TASK run on gallium on the hafnium site near the interface of a-HfO2 on a-In3GaZn2O8, interface 2, depth 2.0 Å into a-HfO2, 7 oxygen neighbors (remark: one site in one model; one charge is only metastable; the same calculation in HSE06 missed its lab check) finished: E(0/-1) − EV, with EV of amorphous In3GaZn2O8 = -0.11 eV